DFT results

With r²SCAN, we obtain for Ba7Pd(BO3)6 (R-3) (at 600 K) a lattice thermal conductivity within one 100 nm grain (a) of 0.81 W/(m K), a lattice thermal conductivity within one 100 nm grain (b) of 0.81 W/(m K) and a lattice thermal conductivity within one 100 nm grain (c) of 0.91 W/(m K).
With r²SCAN, we obtain for Sr2SiO4 (strontium orthosilicate) (Fddd) (absolute temperature 300 K) a lattice thermal conductivity within one 100 nm grain (a) of 3.2 W/(m K), a lattice thermal conductivity within one 100 nm grain (b) of 3.7 W/(m K) and a lattice thermal conductivity within one 100 nm grain (c) of 3.2 W/(m K).
With r²SCAN, we obtain for RbBa2BiO5 (Immm) (at 300 K) a lattice thermal conductivity within one 100 nm grain (a) of 2.0 W/(m K), a lattice thermal conductivity within one 100 nm grain (b) of 1.3 W/(m K) and a lattice thermal conductivity within one 100 nm grain (c) of 1.2 W/(m K).
Calculations on BiCuO2 (P21/m) (at 600 K) with r2SCAN+rVV10 yield a lattice thermal conductivity within one 100 nm grain (a) of 2.1 W/(m K), a lattice thermal conductivity within one 100 nm grain (b) of 2.7 W/(m K) and a lattice thermal conductivity within one 100 nm grain (c) of 1.6 W/(m K).
With r2SCAN+U, we obtain for F8HfV2 (C2/m) (absolute temperature 600 K) a lattice thermal conductivity within one 100 nm grain (a) of 1.7 W/(m K), a lattice thermal conductivity within one 100 nm grain (b) of 2.6 W/(m K) and a lattice thermal conductivity within one 100 nm grain (c) of 2.3 W/(m K).
With r2SCAN+U, we obtain for CoGa2O4 (Imma) (at 600 K) a lattice thermal conductivity within one 100 nm grain (a) of 6.7 W/(m K), a lattice thermal conductivity within one 100 nm grain (b) of 7.6 W/(m K) and a lattice thermal conductivity within one 100 nm grain (c) of 7.0 W/(m K).
Calculations on Ca3O3S4V2 (P6_3) (absolute temperature 600 K) with r²SCAN yield a lattice thermal conductivity within one 100 nm grain (a) of 0.81 W/(m K), a lattice thermal conductivity within one 100 nm grain (b) of 0.81 W/(m K) and a lattice thermal conductivity within one 100 nm grain (c) of 1.2 W/(m K).
Calculations on CrSe3Sn (P2_1/m) (absolute temperature 600 K) with r2SCAN+rVV10 (remark: metallic, and in good metals electrons carry most of the heat; the lattice part leaves out scattering by electrons, so may be too high) yield a lattice thermal conductivity within one 100 nm grain (a) of 1.5 W/(m K), a lattice thermal conductivity within one 100 nm grain (b) of 2.3 W/(m K) and a lattice thermal conductivity within one 100 nm grain (c) of 0.28 W/(m K).
Calculations on Ba2F2S3Sn (Pnma) (absolute temperature 600 K) with r²SCAN yield a lattice thermal conductivity within one 100 nm grain (a) of 1.2 W/(m K), a lattice thermal conductivity within one 100 nm grain (b) of 0.95 W/(m K) and a lattice thermal conductivity within one 100 nm grain (c) of 0.84 W/(m K).
With r²SCAN, we obtain for N6Si2Sr5 (C2/c) (absolute temperature 600 K) a lattice thermal conductivity within one 100 nm grain (a) of 1.1 W/(m K), a lattice thermal conductivity within one 100 nm grain (b) of 0.97 W/(m K) and a lattice thermal conductivity within one 100 nm grain (c) of 1.0 W/(m K).
Calculations on CuMgInTe3 (Cm) (at 300 K) with r2SCAN+rVV10 yield a lattice thermal conductivity within one 100 nm grain (a) of 2.6 W/(m K), a lattice thermal conductivity within one 100 nm grain (b) of 3.9 W/(m K) and a lattice thermal conductivity within one 100 nm grain (c) of 2.4 W/(m K).
With r²SCAN, we obtain for MgN4WZn2 (I-42m) (absolute temperature 300 K) a lattice thermal conductivity within one 100 nm grain (a) of 13 W/(m K), a lattice thermal conductivity within one 100 nm grain (b) of 13 W/(m K) and a lattice thermal conductivity within one 100 nm grain (c) of 14 W/(m K).
Calculations on Dy2HfS5 (Pnma) (absolute temperature 600 K) with r²SCAN yield a lattice thermal conductivity within one 100 nm grain (a) of 1.1 W/(m K), a lattice thermal conductivity within one 100 nm grain (b) of 1.5 W/(m K) and a lattice thermal conductivity within one 100 nm grain (c) of 1.5 W/(m K).
With r²SCAN, we obtain for ErO6RhSr3 (R-3c) (absolute temperature 300 K) a lattice thermal conductivity within one 100 nm grain (a) of 3.1 W/(m K), a lattice thermal conductivity within one 100 nm grain (b) of 3.1 W/(m K) and a lattice thermal conductivity within one 100 nm grain (c) of 5.5 W/(m K).
Calculations on MgO6PtSc2 (R-3) (absolute temperature 300 K) with r²SCAN yield a lattice thermal conductivity within one 100 nm grain (a) of 7.3 W/(m K), a lattice thermal conductivity within one 100 nm grain (b) of 7.3 W/(m K) and a lattice thermal conductivity within one 100 nm grain (c) of 9.1 W/(m K).
Calculations on Cu2HgS3SnTe (Cm) (absolute temperature 300 K) with r²SCAN yield a lattice thermal conductivity within one 100 nm grain (a) of 0.98 W/(m K), a lattice thermal conductivity within one 100 nm grain (b) of 1.1 W/(m K) and a lattice thermal conductivity within one 100 nm grain (c) of 0.83 W/(m K).
Calculations on MgZrO3 (magnesium zirconate) (R3c) (absolute temperature 600 K) with r²SCAN yield a lattice thermal conductivity within one 100 nm grain (a) of 3.8 W/(m K), a lattice thermal conductivity within one 100 nm grain (b) of 3.8 W/(m K) and a lattice thermal conductivity within one 100 nm grain (c) of 3.9 W/(m K).
With r²SCAN, we obtain for In2MoO6 (P4_2/mnm) (absolute temperature 600 K) a lattice thermal conductivity within one 100 nm grain (a) of 3.5 W/(m K), a lattice thermal conductivity within one 100 nm grain (b) of 3.5 W/(m K) and a lattice thermal conductivity within one 100 nm grain (c) of 3.2 W/(m K).
With r²SCAN, we obtain for AlMgO5P (P2_1/c) (absolute temperature 600 K) a lattice thermal conductivity within one 100 nm grain (a) of 3.3 W/(m K), a lattice thermal conductivity within one 100 nm grain (b) of 3.5 W/(m K) and a lattice thermal conductivity within one 100 nm grain (c) of 3.9 W/(m K).
Calculations on HoAlO3 (Pnma) (at 300 K) with r²SCAN yield a lattice thermal conductivity within one 100 nm grain (a) of 5.7 W/(m K), a lattice thermal conductivity within one 100 nm grain (b) of 7.0 W/(m K) and a lattice thermal conductivity within one 100 nm grain (c) of 6.3 W/(m K).
With r²SCAN, we obtain for NbO2 (niobium dioxide) (C2) (absolute temperature 600 K) (remark: metallic, and in good metals electrons carry most of the heat; the lattice part leaves out scattering by electrons, so may be too high) a lattice thermal conductivity within one 100 nm grain (a) of 2.4 W/(m K), a lattice thermal conductivity within one 100 nm grain (b) of 2.7 W/(m K) and a lattice thermal conductivity within one 100 nm grain (c) of 2.0 W/(m K).
Calculations on Al2BeS4 (I-42m) (absolute temperature 300 K) with r²SCAN yield a lattice thermal conductivity within one 100 nm grain (a) of 12 W/(m K), a lattice thermal conductivity within one 100 nm grain (b) of 12 W/(m K) and a lattice thermal conductivity within one 100 nm grain (c) of 13 W/(m K).
Calculations on Cu2MgO4 (I4_1/a) (absolute temperature 300 K) with r²SCAN yield a lattice thermal conductivity within one 100 nm grain (a) of 4.7 W/(m K), a lattice thermal conductivity within one 100 nm grain (b) of 4.7 W/(m K) and a lattice thermal conductivity within one 100 nm grain (c) of 4.5 W/(m K).
Calculations on As2BK3 (C2/c) (absolute temperature 300 K) with r2SCAN+rVV10 yield a lattice thermal conductivity within one 100 nm grain (a) of 0.70 W/(m K), a lattice thermal conductivity within one 100 nm grain (b) of 0.54 W/(m K) and a lattice thermal conductivity within one 100 nm grain (c) of 0.76 W/(m K).